Formula & Case & Method & Remark & Result \\
\hline
reaction of the F⁻ anion with the silicon nitride model compound SiF$_3$-N(SiH$_3$)$_2$ to break the Si–N bond under aqueous conditions & without additional explicit water molecules, etchant 1 mol L⁻¹, associative route & DLPNO-CCSD(T)/CBS//B3LYP-D4 plus ωB97M-V/SMD solvation & this method missed its lab check; no saddle was found, so a constrained structure stands in for it; in ωB97M-V/SMD it lies below a neighboring minimum, so is no barrier from that side; with so few waters the separated reactants lie too high, so the etchant seems too reactive & Gibbs free energy of TS2 (Si–N bond cleavage) relative to the separated reactants at 25 °C 38.5 kJ mol⁻¹ \\
the aqueous cleavage of the Si-N bond of Si(NH2)3-NHSiF3 (a cluster model of silicon nitride) by HF with H3O⁺ & 3 further explicit waters, etchant at 1 mol/L, its parts already together, associative path & PBE0-D3(BJ)/SMD//B3LYP-D4 & this method missed its lab check; in ωB97M-V/SMD it lies below a neighboring minimum, so is no barrier from that side & ΔG(TS2, 2 H transfers) vs. separated reactants at 25 °C -68.9 kJ mol⁻¹ \\
H$_3$PO$_4$-mediated splitting of the Ti–O bond in the Ti(OSiH$_3$)$_2$(OH)-OSiH$_3$ cluster model of titanium silicate in aqueous media & 3 extra explicit H2O, [etchant] = 1 M, incoming ligand coordinates to the metal first & PBE0-D3(BJ)/SMD//B3LYP-D4 & this method missed its lab check; in ωB97M-V/SMD it lies below a neighboring minimum, so is no barrier from that side; includes the metal's uptake of water; the metal may hold too few waters; forms with a further bridge, which can be much lower, were left out & relative Gibbs energy of TS2 (hydrogen transfer, 25 °C, separated reactants as zero) -5.5 kJ mol⁻¹ \\
aqueous cleavage of the Si-O bond of Si(OH)3-OC(O)CH3 (a cluster model of deposited SiO2) by water (helped by H3PO4) & associative pathway, 3 additional explicit waters, etchant concentration 1 mol/L & PBE0-D3(BJ)/SMD//B3LYP-D4 & this method missed its lab check; in ωB97M-V/SMD it lies below a neighboring minimum, so is no barrier from that side & relative Gibbs energy of TS2 (hydrogen transfer, 25 °C, separated reactants as zero) 24.2 kJ mol⁻¹ \\
aqueous cleavage of the Si-O bond of Si(OH)2-O in the ring Si(OH)2O(SiH2O) (a cluster model of strained SiO2) by two HF & associative mechanism, 3 additional explicit waters, preformed etchant complex at 1 mol/L & ωB97M-V/C-PCM//B3LYP-D4 & this method missed its lab check; in ωB97M-V/SMD it lies below a neighboring minimum, so is no barrier from that side & Gibbs free energy ΔG at 25 °C of the second transition state, involving cleavage of the Si–O bond and 3 hydrogen transfers, referenced to infinitely separated reactants -5.9 kJ mol⁻¹ \\
the aqueous cleavage of the B-O bond of B(OH)2-OSi(OH)3 (a cluster model of borosilicate glass) by HF2⁻ & 6 further explicit waters, etchant at 1 mol/L, associative path & ωB97M-V/SMD//B3LYP-D4 & this method missed its lab check; in ωB97M-V/SMD it lies below a neighboring minimum, so is no barrier from that side & relative Gibbs energy of TS2 (hydrogen transfer, 25 °C, separated reactants as zero) 11.5 kJ mol⁻¹ \\
Si-Br bond scission by HF in the halogen-etched Si model cluster Si(SiH$_3$)$_3$-Br in water & associative pathway, 3 additional explicit waters, etchant concentration 1 mol/L & DLPNO-CCSD(T)/CBS//B3LYP-D4 plus ωB97M-V/SMD solvation & this method missed its lab check; no saddle was found, so a constrained structure stands in for it & Gibbs free energy of TS2 (Si–Br bond cleavage) relative to the separated reactants at 25 °C 13.0 kJ mol⁻¹ \\
Si–Br bond-breaking reaction of Si(SiH$_3$)$_3$–Br, a cluster model for Si following halogen-based etching, with HF$_2$⁻(aq) & associative pathway, 6 additional explicit waters, etchant concentration 1 mol/L & r2SCAN-D4/SMD//B3LYP-D4 & this method missed its lab check; no saddle was found, so a constrained structure stands in for it & Gibbs free energy of TS2 (Si–Br bond cleavage) relative to the separated reactants at 25 °C -2.2 kJ mol⁻¹ \\
aqueous cleavage of the Si-H bond of Si(OH)-H on an edge of a ten-atom cage cut from silicon and capped with H, as on a (100) face (a cluster model of silicon) by water (helped by NH3) & associative pathway, 3 additional explicit waters, etchant concentration 1 mol/L & ωB97M-V/C-PCM//B3LYP-D4 & this method missed its lab check; no saddle was found, so a constrained structure stands in for it & Gibbs free energy of TS2 (Si–H bond cleavage) relative to the separated reactants at 25 °C 80.8 kJ mol⁻¹ \\
the aqueous cleavage of the Sc-O bond of ScF2(H2O)-OSc(OH)2(H2O) (a cluster model of Sc2O3) by H3PO4 & 3 further explicit waters, etchant at 1 mol/L, a path on which the metal first binds the new group & r2SCAN-D4/SMD//B3LYP-D4 & this method missed its lab check; in ωB97M-V/SMD it lies below a neighboring minimum, so is no barrier from that side; includes the metal's uptake of water; the metal may hold too few waters; forms with a further bridge, which can be much lower, were left out & relative Gibbs energy of TS2 (hydrogen transfer, 25 °C, separated reactants as zero) -131.2 kJ mol⁻¹ \\
HF attack on SiH$_3$-Br with Si–Br cleavage in water & associative pathway, 3 additional explicit waters, etchant concentration 1 mol/L & ωB97M-V/SMD//B3LYP-D4 & this method missed its lab check; no saddle was found, so a constrained structure stands in for it & Gibbs free energy of TS2 (Si–Br bond cleavage) relative to the separated reactants at 25 °C -6.9 kJ mol⁻¹ \\
H$_2$O$_2$/NH$_3$ oxidation of the Si-H bond in the SiGe cluster model Si(GeH$_3$)$_3$-H, in water & 3 additional explicit water molecules, 1 M preassociated etchant, stepwise oxidation & ωB97M-V/SMD//B3LYP-D4 & this method missed its lab check; probably too high, as this functional overestimates saddles with a long O-O bond & ΔG(TS2) vs. separated reactants (O–H formation, Si–H and O–O scission, H transfer, 25 °C) 121.5 kJ mol⁻¹ \\
aqueous cleavage of the Si-O bond of Si(CH$_2$Cl)(CH$_3$)$_2$-OSiH$_3$ (a cluster model of a silylated oxide or low-k film) by water & +3 explicit H2O, pure H2O, associative & ωB97M-V/SMD//B3LYP-D4 & this method missed its lab check; in ωB97M-V/SMD it lies below a neighboring minimum, so is no barrier from that side & relative Gibbs energy of TS2 (hydrogen transfer, 25 °C, separated reactants as zero) 122.5 kJ mol⁻¹ \\
attack of the F⁻ ion on Si(SiH$_3$)$_3$–Cl (a cluster mimicking halogen-etched silicon) with Si–Cl bond cleavage under aqueous conditions & associative pathway, 3 additional explicit waters, etchant concentration 1 mol/L & ωB97M-V/C-PCM//B3LYP-D4 & this method missed its lab check; no saddle was found, so a constrained structure stands in for it & Gibbs free energy of TS2 (Si–Cl bond cleavage) relative to the separated reactants at 25 °C -31.9 kJ mol⁻¹ \\
HBr-induced Ti–N bond rupture in the oxidized titanium nitride surface model Ti(OH)$_3$-NHTi(OH)$_3$ under aqueous conditions & reactants plus 3 explicit H2O, preformed etchant complex conc. 1 M, incoming group attaches to the metal first & PBE0-D3(BJ)/SMD//B3LYP-D4 & this method missed its lab check; no saddle was found, so a constrained structure stands in for it; includes the metal's uptake of water; the metal may hold too few waters; forms with a further bridge, which can be much lower, were left out & Gibbs free energy of TS2 (Ti–N bond cleavage) relative to the separated reactants at 25 °C -18.1 kJ mol⁻¹ \\
neutral Ge–O bond hydrolysis in Ge(OH)$_3$–OGe(OH)$_3$ (GeO$_2$ cluster model) in water & +2 explicit H2O, pure H2O, associative & ωB97M-V/SMD//B3LYP-D4 & this method missed its lab check; in ωB97M-V/SMD it lies below a neighboring minimum, so is no barrier from that side & ΔG(TS2, 2 H transfers) vs. separated reactants at 25 °C 57.6 kJ mol⁻¹; Gibbs free energy at 25 °C of the 3rd activated complex (Ge-O bond scission plus 2 hydrogen transfers) minus that of the isolated reactants 58.6 kJ mol⁻¹ \\